Computed values

Cl6NiRh [No. 149] was studied in r2SCAN+U, where its ρ equals 3.41 g/cm^3, its energy above the convex hull of competing phases equals 29 meV atom⁻¹ and its N(EF) equals 0.72 per eV per atom.
BiO2 [C2/c] was studied in vdW-DF-cx, where its ρ equals 9.43 g/cm^3 and its energy above the convex hull of competing phases equals 14 meV atom⁻¹.